[r2SCAN meta-GGA] In₂BAs₂Sb (Imm2): lowest optical phonon at the zone centre (negative if imaginary) = 54.94 cm⁻¹, mean lattice thermal conductivity at 300 K = 16.43 W/(m K), mean lattice thermal conductivity at 300 K with a single isotope of each element = 16.56 W/(m K)
[SCAN+rVV10] In₃Ga₂As₄P (Cm) (remark: doubtful: the cell isn't fully relaxed): energy of formation = -0.3 eV per atom
[AK13] Al4HfTiO10 (Amm2): hole mass (harmonic mean over directions) = 1.268 m_e
[PET-MAD-S 1.6 (machine-learned potential)] CdY₂ScC (P4/mmm): elastic constant C44 = 61.95 GPa, Poisson's ratio (Hill average) = 0.210, longitudinal speed of sound in a polycrystal = 5.471 km/s, transverse speed of sound in a polycrystal = 3.314 km/s, elastic Debye temperature = 389.9 K
[r2SCAN meta-GGA] InAlBAs₃ (Cm): energy of formation = -0.2 eV per atom
[evGW0@r2SCAN] InGa₃As₄ (Pm), using the InGa₃P₄ cell parameters: calculated band gap = 1.6 eV [experiment: In0.25Ga0.75As (alloy, F-43m): band gap 1.18 eV (film, strained on GaAs, optical measurement)]
[r2SCAN+rVV10] CaCo₂SiPb (I4mm): volume = 18 Å³ per atom
[PET-MAD-S 1.6 (machine-learned potential)] Zr₂Nb₂CN (P3m1), using the Ta₂Nb₂CN cell parameters: lowest optical phonon at the zone centre (negative if imaginary) = 45.24 cm⁻¹